DFT results

According to PBEsol on r2SCAN geometries, the model's 26 Hf atoms bonded to seven O in the amorphous HfO2 in a stack of amorphous HfO2 film with W(110) top and bottom electrodes and 6.2 × 10¹⁴ cm⁻² of extra oxygen (remark: atoms' shifts narrowly missed their lab check; one small model of the interface; the stack has a lower, rebuilt form; the shift's zero is unsure by a few tenths of an eV; the frozen core made Hf's shifts 21% too large in test molecules) has a mean Hf 4f binding energy shift in the initial-state approximation, relative to the average binding energy in amorphous HfO2 at 3–5.5 Å from the metal of 0.06 eV, a lower end of the range of initial-state Hf 4f XPS shifts relative to the mean line 3 to 5.5 Å away from the metal in amorphous HfO2 of -0.24 eV and a maximum initial-state Hf 4f core-level shift relative to the mean line in amorphous HfO2 3 to 5.5 Å from the metal of 0.42 eV.